ordered Hf₀.₇₅Zr₀.₁₂₅Ti₀.₁₂₅ [P6̄m2, no. 187], (213̄2) face by r²SCAN → surface energy 2.1 J/m²
Ba2CrO5 [C2/m] by r²SCAN → magnetization M 0.0 μB/atom
half-Heusler ScPdSb [F-43m], (110) surface by r²SCAN → surface energy 1.3 J/m²
C₆HfTa₅ [C2/m, no. 12] by r²SCAN → atomic volume 11 A^3/atom